Computed values

hybrid DFT (HSE06) gives the (11-20) surface of CdIn4As4S [R3m] (8.7 Å film) an electron affinity of 3.98 eV.
DFT (PBE) gives Te on the Br site in CuBrI [P-4m2, no. 115] (1 in 8) (remark: doubtful: it includes the strain energy of another functional's geometry) a substitution energy of 1.20 eV.
DFT (r2SCAN) gives a neutral Si-site vacancy in YScSi2O7 [C2, no. 5] (33-atom cell) (remark: doubtful: the run may have ended in a false, metastable or unconverged electronic or spin state) a net spin moment of the cell of 4 μB and a largest spin moment on one atom of 1.302 μB.
DFT (PBE) predicts that YSc2In3N6 [C2/m] (remark: doubtful: it includes the strain energy of another functional's geometry) has a formation energy of -0.78 eV per atom.
DFT (PBEsol) gives Ga substituting for Al (site 1 of 3) in InAlPAs [P3m1] (1 in 9) a substitution energy of 0.32 eV.
DFT (PBE) gives the (11-20) face of HfTaO4 (hafnium tantalum oxide) [R-3m, no. 166] (5.3 Å film) a surface energy of 1.24 J/m².
Experiment gives Cs2TlFeF6 (Fm-3m) a = 9.222 Å (cubic elpasolite). DFT (LDA) gives Cs2TlFeF6 (cesium thallium iron fluoride) [Fm-3m, no. 225] a lattice constant a of 8.970 Å.
DFT (r2SCAN) predicts that the (010) surface of ZrTiC2 [Pmmn] (9.0 Å film) (remark: doubtful: it includes the strain energy of another functional's geometry) has a surface energy of 1.61 J/m².
PBE+D3(BJ) gives a neutral Ga vacancy in GaNbS2Se2 [Pm] (24-atom cell) a net spin moment of the cell of 0.999 μB and a largest spin moment on one atom of 0.175 μB.
PBE+D3(BJ) gives In on the Zr site in HfZrSe3Te [Pm, no. 6] (1 in 4) a substitution energy of 3.23 eV.
DFT (r2SCAN) gives a neutral Ge-site vacancy (next to 3 Ge and 1 Sn) in SnSiGe2 [P3m1, no. 156] (36-atom cell) a density of states within about 0.4 eV of the Fermi level of 0.158 states/eV per atom.
r²SCAN+D3(BJ) predicts that a neutral Sb vacancy (site 1 of 2) in BiSbSeTe2 [Cm] (30-atom cell) (remark: doubtful: the moment doesn't fit the electron count, so bands are partly filled on this k-mesh) has a net spin moment of the cell of 1.445 μB and a largest spin moment on one atom of 0.129 μB.